Calculated properties

crystal; symmetry; case; functional; remark; result
Sn3GeS4Se4; P2/m; -; evGW0@r²SCAN; -; calculated band gap 1.43 eV
Hf2FeMg; P4/mmm; -; DFT-PBEsol; -; density of states within about 0.2 eV of the Fermi level 1.092 states/eV per atom
FePt2Mn; Pmmm; -; DFT-r2SCAN; not the ground state; energy of formation -0.48 eV/atom
Ba5Hf4Se13; I4/mmm; -; DFT-HSE06; -; calculated band gap 0.83 eV
ZrTa2SnSe8; P2/m; under uniaxial strain of +1% in the [010] direction; rev-vdW-DF2; -; "energy relative to the unstrained cell 0.612 meV/atom; uniaxial stress, positive in tension 0.832 GPa"
HfSnPtSe6; R3; external pressure of 2 GPa; DFT (LDA); -; calculated band gap 0.40 eV
Sr3Zn4Si2; C2/m; external pressure of 1.5 GPa; DFT-r2SCAN; -; volume 23.5 Å³/atom
Ir7Ni3; C2/m; (001) plane strained biaxially by +1.5%; SevenNet-0 (machine-learned potential); -; volume 13.7 Å³/atom